Computed values

With optB88-vdW//rev-vdW-DF2, we obtain for the surface reaction Mo(NH$_{2}$)Br(ads) + H(ads) → Mo(NH$_{2}$)(ads) + HBr(ads) on Mo/N-terminated β-Mo$_{2}$N(001) (remark: the same calculation in rev-vdW-DF2 missed its lab check; the program warned about an electronic state; the saddle is only one stage's, and another may be higher; DFT didn't follow the whole path; the top lies below the separated reactants or products) an activation barrier from the separately adsorbed reactants of 2.63 eV. With binary-encounter-Bethe (BEB) theory on Hartree-Fock orbitals with an ωB97M-V threshold, we obtain for gaseous AlCpMe2 (name: (cyclopentadienyl)dimethylaluminium) (remark: not checked against measurements) a peak total electron-impact ionization cross section of 19.7 Å² and an electron energy at the peak of the ionization cross section of 70 eV. Calculations on an inhibitor layer of (dimethylamino)dimethyl(3,3,3-trifluoropropyl)silane (bound by SiMe2(C2H4CF3)(NMe2) + H* → SiC5H10F3* + C2H7N) on methylated amorphous SiO$_{2}$ with 2.8 Si-CH$_{3}$/nm² and 1.4 OH/nm² (model of SiOCH) (lateral cell area: 1.45 nm²) with optB88-vdW//r2SCAN+rVV10 (remark: r2SCAN+rVV10 missed its lab check on layers' densities and losses; another form might fill its gaps; one patch of a glass that a learned potential made; the slab may have a lower form) yield a reaction energy per added molecule (from 0 to 0.7 per nm²) of -1.39 eV and a reaction energy per added molecule (from 0.7 to 1.4 per nm²) of 0.12 eV. Calculations on an O atom (bonded to 3 In and 1 Zn at 2.05 to 2.25 Å) in amorphous indium-zinc oxide (2:1 In:Zn) (no defects, quench #2) with LAK on r2SCAN geometries (remark: such values missed their lab check; a learned potential made the glass) yield a quadrupole coupling C_Q of ¹⁷O of -1.40 MHz. With DFT (PBEsol), we obtain for chlorine substituting for aluminum in PdAl (P2₁3) (remark: not checked against measurements) a formation energy relative to that of Cl's most stable site (extreme Pd-rich limit, where a native defect costs no energy) of 0.00 eV, a formation energy relative to that of Cl's most stable site (extreme Al-rich limit, where a native defect costs no energy) of 1.38 eV and a formation energy relative to that of Cl's most stable site (chemical potentials midway between their two extremes) of 0.00 eV. Calculations on the etch step (*N)2(*NH)SiF + HCOOH(g) → (*N)2SiF(OCHO)···*NH2 (HCOOH adding across the Si-N back bond (to *NH)) on β-Si$_{3}$N$_{4}$(0001) with 6.0 × 10^14 cm⁻² NH$_{2}$ and 6.0 × 10^14 cm⁻² NH (lateral cell area of 1.50 nm²) with r2SCAN+rVV10 (remark: not checked against measurements) yield an adsorption energy before reaction (negative if bound) of -0.70 eV, a reaction energy (from the separated reactants to the product) of 0.36 eV and a reaction energy (from the separated reactants to the product, at the best site found) of 0.31 eV. Calculations on Ru_Mo in free-standing monolayer 2H-MoSe$_{2}$ with hybrid DFT (HSE06) yield a most stable charge with Fermi level in mid gap of 0.00 e, a highest stable charge of 1 e and a lowest stable charge of -1 e. With PBE0-D3(BJ), we obtain for gaseous GaMe2(acac) (acac: acetylacetonato) a Ga-C distance (centre to ligand) of 1.951 Å, a Ga-O distance (centre to ligand) of 1.956 Å, an intrinsic atomic orbital charge on the central Ga of 1.02 e and a Bader charge on the central Ga of 1.56 e. With hybrid DFT (HSE06), we obtain for a near-interfacial V_Si center in a Si$_{4}$O$_{5}$N$_{2}$-on-Si(001) stack (d = 0.6 Å into Si from interface 2, site coordinated by 2 O and 2 Si atoms) (remark: one site in one model; the defect moves or rebonds away from this site) a net spin moment (charge state -1) of 1 μB, a shortest distance across the vacancy, O-Si (charge state -1) of 1.64 Å and a largest Hirshfeld spin of one atom, on Si (charge state -1) of 0.45 μB. Calculations on the gas-phase dissociative electron attachment e⁻ + SiH3(iBu) → SiH2(iBu) + H⁻ with ωB97M-V//ωB97X-D3(BJ) (remark: not checked against measurements) yield a thermochemical threshold energy at 0 K of 3.19 eV. Calculations on the aqueous cleavage of the Sn-O bond of Sn(OH)3-OGa(OH)2(H2O) (a cluster model of an oxide of In, Ga, Zn or Sn, such as IGZO or ITO) by H2O2 (keeping its O-O bond) (plus 3 explicit H2O, etchant conc. 1 M, route beginning with attachment of the incoming group to the metal) with ωB97M-V/SMD//B3LYP-D4 (remark: this method missed its lab check; the metal has fewer neighbors than in many solids, so may react far more easily than its film; the metal may hold too few waters; ωB97M-V's barriers on metals are below measured ones; forms with a further bridge, which can be much lower, were left out) yield a gas-phase electronic part of the Gibbs energy barrier at 25 °C of 93.8 kJ/mol, a continuum solvation part of the Gibbs energy barrier at 25 °C of -35.9 kJ/mol, a zero-point part of the Gibbs energy barrier at 25 °C of -8.9 kJ/mol, a thermal enthalpy part of the Gibbs energy barrier at 25 °C of -2.8 kJ/mol and an entropic (-TΔS) part of the Gibbs energy barrier at 25 °C of 6.0 kJ/mol. With CCSD(T)//PBE0-D3(BJ), we obtain for the gas-phase reaction In(NMe2)(OiPr)2 → In(OiPr)2 + NMe2 (remark: not checked against measurements) a bond dissociation enthalpy at 298 K of 234.2 kJ/mol. With r2SCAN with spin–orbit coupling, we obtain for TiNiAs (Pnma) (r2SCAN structure, axes b < a < c) a product ρλ of resistivity and mean free path (constant mean free path, along a) of 15.8 ×10⁻¹⁶ Ω m², a product ρλ of resistivity and mean free path (constant mean free path, along b) of 29.1 ×10⁻¹⁶ Ω m², a product ρλ of resistivity and mean free path (constant mean free path, along c) of 23.5 ×10⁻¹⁶ Ω m² and a product ρλ of resistivity and mean free path (constant mean free path, from the conductivity's mean over directions) of 21.4 ×10⁻¹⁶ Ω m². With r2SCAN+rVV10, we obtain for polar Pca2₁ ZrO$_{2}$ containing Co on 3.12% of cation sites together with compensating O-site vacancies on 1.56% of O sites (stress-free, one Zr$_{31}$CoO$_{63}$ SQS, monodomain, 1 = long axis, 3 = polarization direction with fluorite as the nonpolar reference) a clamped-ion piezoelectric constant e33 of 0.63 C/m², an internal-strain part of the piezoelectric constant e33 of -2.15 C/m² and a clamped-ion elastic constant C33 of 417 GPa. With one-shot HSE06 on r2SCAN+rVV10 orbitals and geometries, we obtain for a t-HfO$_{2}$ (101) slab in vacuum (P42/nmc, 6 cation layers) (indexed on a 3.6 × 3.6 × 5.2 Å cell, bare, doped with 1 Ti for Hf per 45 Å² cell, dopants in the middle layers) (remark: not checked against measurements; the k-mesh can miss a band edge) an ionisation energy (mean of both faces) of 7.88 eV, an electron affinity (mean of both faces) of 2.75 eV and a computed band gap (counting any surface states) of 5.12 eV. With rev-vdW-DF2 on r2SCAN+rVV10 geometries, we obtain for one Al atom adsorbed on free-standing monolayer h-BN perforated by a six-atom (one-ring) hole (remark: the same calculation in r2SCAN+rVV10 missed its lab check) a binding energy (at its deepest site, against the free atom, positive if bound) of 5.38 eV and an energy relative to an adatom on the pristine sheet (at its deepest site) of -5.06 eV. With ωB97M-V//ωB97X-D3(BJ) (ωB97X-V for some structures), we obtain for the gas-phase reaction WCl5 + Si(NH2)4 → W(NHSi(NH2)3)Cl4 + HCl (second reactant: a molecular model of an amino group; surface modeled: silicon nitride) (remark: another of the model's groups binds in the highest saddle, which may lie too low) a Eckart tunneling factor at the highest transition state (100 °C) of 1, a Eckart tunneling factor at the highest transition state (200 °C) of 1, a Eckart tunneling factor at the highest transition state (300 °C) of 1 and a Eckart tunneling factor at the highest transition state (400 °C) of 1. With rev-vdW-DF2, we obtain for Ni in place of one Mo atom 4.4 Å below the Mo(110) surface a height of Ni above the clean surface's top atoms of -4.44 Å, a displacement of Ni from the lattice site of 0.07 Å, a distance from Ni to the nearest Mo of 2.69 Å, a Bader charge of Ni of -0.41 e and a largest displacement of a host atom of 0.08 Å. Calculations on the gas-phase reaction Ru(C2H5)Cp(CO) + SiH3NHSiH3 → RuH(N(SiH3)2)(C2H5)Cp(CO) (second reactant: a molecular model of an imide bridge; surface modeled: silicon nitride) with transition-state theory with Eckart tunneling on ωB97M-V//ωB97X-D3(BJ) (remark: not checked against measurements) yield a log10 of the reaction probability per collision (100 °C, high-pressure limit) of -16.7, a log10 of the reaction probability per collision (200 °C, high-pressure limit) of -14.6, a log10 of the reaction probability per collision (300 °C, high-pressure limit) of -13.2 and a log10 of the reaction probability per collision (400 °C, high-pressure limit) of -12.2. Calculations on an O atom (bonded to 3 In; 2.98 Å from the defect) at an O vacancy holding one H (charge -1; as H on metal; the missing O was bonded to 3 In; nearest metals In at 2.0 Å, In at 2.6 Å, In at 2.9 Å, Zn at 3.1 Å and In at 3.6 Å) in low-density non-crystalline InGaZnO$_{4}$ (mass density 4.75 g/cm³) with DFT (r2SCAN) (remark: such values missed their lab check; a learned potential made the glass; metals trap two of the electrons, and in HSE06 such forms are almost never as stable as charge +1) yield a quadrupole coupling C_Q of ¹⁷O of 4.37 MHz and a field-gradient asymmetry η of 0.79. With ωB97X-D3(BJ), we obtain for gaseous FeF2(CO)4⁻ (doublet, rearranged, anion of: tetracarbonyldifluoroiron) a Hirshfeld charge on the Fe atom of -0.01 e, a least positive Hirshfeld charge on one F atom of -0.38 e, a most positive Hirshfeld charge on one F atom of -0.17 e, a Hirshfeld spin population on the Fe atom of 0.96, a lowest Hirshfeld spin population on one F atom of 0.01 and a highest Hirshfeld spin population on one F atom of 0.04. Calculations on the reaction Mo(PhEt)2 → Mo(PhEt)* + PhEt* (Mo(PhEt)2 = bis(ethylbenzene)molybdenum) at a full inhibitor layer of butanal (bound by butanal → C4H7O* + ½ H2; 5.6 per nm²) on clean (100)-oriented TiN surface (10 Pa gas pressure, 1.78 nm² cell) with transition-state theory on r2SCAN+rVV10 (remark: not checked against measurements; a structure isn't fully relaxed; a surface atom is drawn up, over an unknown barrier; from a constrained structure, not a true saddle; its electronic state is in doubt; the inhibitors move aside, over an unknown barrier; with estimated vibrations) yield a log10 of the prefactor of the reaction from the adsorbed state in s⁻¹ (250 °C) of 12.8 and a log10 of the rate constant of the reaction from the adsorbed state in s⁻¹ (250 °C) of -63.2. With ωB97M-V//ωB97X-D3(BJ), we obtain for dissociative electron attachment to gas-phase HfOCl yielding Cl⁻ and HfO (remark: not checked against measurements) a thermochemical threshold energy at 0 K of 0.59 eV. With rev-vdW-DF2, we obtain for lone iridium atom on a free-standing one-layer 1H-NbS$_{2}$ membrane with one vacant S column (two S atoms missing) (remark: not checked against measurements; leaving the opening costs more) a barrier to pass through the sheet from where it lands of 1.53 eV.